Calculated properties

r2SCAN meta-GGA predicts that Gd2Ir3BeSi4 (space group P-4m2) has a density of 10.37 g cm⁻³, a formation energy with respect to competing phases of 39 meV atom⁻¹, an atomization energy per atom of 6.15 eV per atom and a total density of states (TDOS) at EF of 0.36 per eV per atom.
Experiment gives F6Na2U (Immm) a density of 5.06 g/cm³ (γ, orthorhombic, X-ray diffraction). r2SCAN meta-GGA predicts that F6Na2U (space group Immm) has a density of 5.31 g cm⁻³, a formation energy with respect to competing phases of 9 meV atom⁻¹ and an atomization energy per atom of 5.05 eV per atom.
r2SCAN meta-GGA gives Ba2(BO3)(NO3) (space group Pmm2) a density of 4.95 g cm⁻³, a formation energy with respect to competing phases of 101 meV atom⁻¹ and an atomization energy per atom of 5.31 eV per atom.
r2SCAN meta-GGA predicts that In3O12Sc3Te (space group R3) has a density of 5.89 g cm⁻³, a formation energy with respect to competing phases of 22 meV atom⁻¹ and an atomization energy per atom of 5.43 eV per atom.
r²SCAN+rVV10 predicts that FMnO (space group Cmmm) has a density of 4.56 g cm⁻³, a formation energy with respect to competing phases of 9 meV atom⁻¹ and an atomization energy per atom of 4.88 eV per atom.
r²SCAN+rVV10 gives Ca2F6Mg (space group Immm) a density of 3.34 g cm⁻³, a formation energy with respect to competing phases of 86 meV atom⁻¹ and an atomization energy per atom of 5.34 eV per atom.
r2SCAN meta-GGA gives LaNiAsO6 (space group P312) a density of 5.67 g cm⁻³ and an atomization energy per atom of 5.16 eV per atom.
r²SCAN+rVV10 predicts that CuKSe (space group P63/mmc) has a density of 4.27 g cm⁻³ and an atomization energy per atom of 3.39 eV per atom.
r2SCAN meta-GGA gives YMn4Sn2 (space group P42/mnm) a density of 6.48 g cm⁻³, a formation energy with respect to competing phases of 0 meV atom⁻¹, an atomization energy per atom of 3.64 eV per atom and a total density of states (TDOS) at EF of 0.44 per eV per atom.
When Ag2HgS4Sn (orthorhombic) is measured, the density is 5.774 g/cm³ (calculated from lattice parameters, X-ray). GGA-PBE predicts that Ag2HgS4Sn (space group I-42m) has a density of 5.42 g cm⁻³, a formation energy with respect to competing phases of -12 meV atom⁻¹, an atomization energy per atom of 2.81 eV per atom and a total density of states (TDOS) at EF of 0.005 per eV per atom.
r²SCAN+rVV10 gives elpasolite BiBr6Cs2Na a density of 4.46 g cm⁻³, a formation energy with respect to competing phases of 8 meV atom⁻¹ and an atomization energy per atom of 2.97 eV per atom.
r2SCAN meta-GGA predicts that Ca10InLi (space group I4/mmm) has a density of 1.88 g cm⁻³, a formation energy with respect to competing phases of 18 meV atom⁻¹, an atomization energy per atom of 2.18 eV per atom and a total density of states (TDOS) at EF of 1.00 per eV per atom.
Measurements on NiSeO4 (Cmcm) find a density of 4.808 g/cm³ (NiSO4 type, 298 K, X-ray density, X-ray powder diffraction). r2SCAN meta-GGA predicts that nickel selenate (space group Cmcm) has a density of 4.82 g cm⁻³, a formation energy with respect to competing phases of -53 meV atom⁻¹ and an atomization energy per atom of 3.97 eV per atom.
r2SCAN meta-GGA gives Al2CoNi2Zn (space group P4/mmm) a density of 7.09 g cm⁻³, an atomization energy per atom of 4.26 eV per atom and a total density of states (TDOS) at EF of 0.48 per eV per atom.
r²SCAN+rVV10 gives LaO3Sb (space group P21/c) a density of 5.74 g cm⁻³, a formation energy with respect to competing phases of 52 meV atom⁻¹ and an atomization energy per atom of 5.76 eV per atom.
r2SCAN meta-GGA predicts that InYb2 (space group Pnma) has a density of 8.77 g cm⁻³, a formation energy with respect to competing phases of -33 meV atom⁻¹, an atomization energy per atom of 2.64 eV per atom and a total density of states (TDOS) at EF of 1.49 per eV per atom.